Computed values

Compound & Symmetry & System & Method & Remark & Result & expt. \\
\hline
2H β-GaSe & - & at 0.5 GPa & PBE+D3(BJ) & - & lowest zone-center optical phonon frequency (negative if imaginary) 23.42 cm-1 & - \\
CsCl-type FeCo & - & +2% biaxial strain in the (001) plane, other dimensions held & MEAM (force field) & - & lowest zone-center optical phonon frequency (negative if imaginary) 263.7 cm-1 & - \\
alpha-AlNaO$_{2}$ & - & +1% uniaxial strain along [1-100] & PBE & - & lowest zone-center optical phonon frequency (negative if imaginary) 187.2 cm-1; one-third of the trace of the high-frequency dielectric tensor 2.980; long-wavelength refractive index n$_{∞}$ averaged over polarisation directions 1.726 & unstrained AlNaO2 (Pna21): refractive index 1.566 (at 589 nm) \\
orthorhombic PbGaLu & Imma, No. 74 & - & MACE-MPA-0 (machine-learned potential) & - & lowest zone-center optical phonon frequency (negative if imaginary) -44.86 cm-1 & - \\
hexagonal Ni$_{2}$PAs & P$\bar{6}$m2, No. 187 & +3% biaxial strain in the (0001) plane & LDA & - & lowest zone-center optical phonon frequency (negative if imaginary) 84.26 cm-1 & - \\
PtAuSn8 & C222 & - & PBE & - & lowest zone-center optical phonon frequency (negative if imaginary) 37.09 cm-1 & - \\
Fe2CoPt & P-6m2 & - & EAM (force field) & - & lowest zone-center optical phonon frequency (negative if imaginary) 62.24 cm-1 & - \\
Mg3WS6 & Fm-3m & - & PET-MAD-S 1.6 (machine-learned potential) & - & lowest zone-center optical phonon frequency (negative if imaginary) -215.0 cm-1 & - \\
SnSb2Te4 & - & sheet & PBEsol & - & lowest zone-center optical phonon frequency (negative if imaginary) 32.76 cm-1 & - \\
GeSb2S4 & I-4m2 & - & RPBE & - & lowest zone-center optical phonon frequency (negative if imaginary) -177.4 cm-1 & - \\
rock salt ScN & - & +2% biaxial strain in the (001) plane & PBEsol & - & lowest zone-center optical phonon frequency (negative if imaginary) 241.7 cm-1 & - \\
orthorhombic InNi$_{2}$Sb & Pmn2$_{1}$, No. 31 & - & PET-OMat-S (machine-learned potential) & - & lowest zone-center optical phonon frequency (negative if imaginary) 77.81 cm-1 & - \\
monoclinic Sc$_{3}$In$_{2}$N$_{5}$ & C2/m, No. 12 & - & MACE-MPA-0 (machine-learned potential) & - & lowest zone-center optical phonon frequency (negative if imaginary) 137.8 cm-1 & - \\
cubic HfNF & F$\bar{4}$3m, No. 216 & - & vdW-DF-C09 & - & lowest zone-center optical phonon frequency (negative if imaginary) 213.1 cm-1 & - \\
CuAlTi2O6 & R3 & - & MACE-MPA-0+D3(BJ) (machine-learned potential) & - & lowest zone-center optical phonon frequency (negative if imaginary) 84.35 cm-1 & - \\
AlBNAs & P3m1 & - & rev-vdW-DF2 & - & lowest zone-center optical phonon frequency (negative if imaginary) -32.47 cm-1 & - \\
trigonal HgCd$_{2}$Zn$_{2}$Se$_{5}$ & P3m1, No. 156 & - & PET-MAD-S 1.6 (machine-learned potential) & - & lowest zone-center optical phonon frequency (negative if imaginary) 14.09 cm-1 & - \\
trigonal Ga$_{2}$TeSe & P$\bar{3}$m1, No. 164 & +1.5% uniaxial strain along [1-100] & r2SCAN+rVV10 & - & lowest zone-center optical phonon frequency (negative if imaginary) 24.31 cm-1 & - \\
Al2NiCu & Fm-3m & - & PBE & - & lowest zone-center optical phonon frequency (negative if imaginary) 136.8 cm-1 & - \\
cubic PbSiO$_{3}$ & Pm$\bar{3}$m, No. 221 & +1.6% biaxial strain in the (111) plane, other dimensions held & PBE & doubtful & lowest zone-center optical phonon frequency (negative if imaginary) -51.20 cm-1 & - \\
tetragonal BiPt$_{2}$AgO$_{4}$ & I4/mmm, No. 139 & - & MACE-MPA-0 (machine-learned potential) & - & lowest zone-center optical phonon frequency (negative if imaginary) 24.59 cm-1 & - \\
BiAsS4 & I41/a & - & SevenNet-l3i5 (machine-learned potential) & - & lowest zone-center optical phonon frequency (negative if imaginary) 25.78 cm-1 & - \\
tetragonal Ca$_{2}$AsVO$_{6}$ & I4/m, No. 87 & - & PET-OMat-S (machine-learned potential) & - & lowest zone-center optical phonon frequency (negative if imaginary) -121.0 cm-1 & - \\
GeSSe & - & sheet, -2% biaxial strain in its plane & PBE+D3(BJ) & - & lowest zone-center optical phonon frequency (negative if imaginary) 84.60 cm-1 & - \\
tetragonal Sc$_{2}$Se$_{2}$Te & I$\bar{4}$m2, No. 119 & - & PBEsol & - & lowest zone-center optical phonon frequency (negative if imaginary) 26.13 cm-1 & - \\
tetragonal BiLi & P4/mmm, No. 123 & - & MACE-MPA-0 (machine-learned potential) & - & lowest zone-center optical phonon frequency (negative if imaginary) 157.9 cm-1 & - \\
NbTa$_{3}$S$_{8}$ & - & isolated sheet, +2% biaxial strain in its plane & r2SCAN & - & lowest zone-center optical phonon frequency (negative if imaginary) 94.88 cm-1 & - \\
rhombohedral ZnCd$_{4}$S$_{2}$Te$_{3}$ & R3m, No. 160 & - & Stillinger-Weber (force field) & - & lowest zone-center optical phonon frequency (negative if imaginary) 34.13 cm-1 & - \\
LaHg3 & Pm-3m & - & PET-OMAD-S (machine-learned potential) & - & lowest zone-center optical phonon frequency (negative if imaginary) 43.36 cm-1 & - \\
orthorhombic Ga$_{4}$PAs$_{2}$Sb & Pmm2, No. 25 & - & MACE-MPA-0 (machine-learned potential) & - & lowest zone-center optical phonon frequency (negative if imaginary) 58.11 cm-1 & - \\
orthorhombic GeSi$_{5}$ & Pmma, No. 51 & - & SevenNet-0 (machine-learned potential) & - & lowest zone-center optical phonon frequency (negative if imaginary) 82.70 cm-1 & - \\
trigonal Al$_{3}$As$_{2}$P & P3m1, No. 156 & - & PET-MAD-S 1.6 (machine-learned potential) & - & lowest zone-center optical phonon frequency (negative if imaginary) 68.93 cm-1 & - \\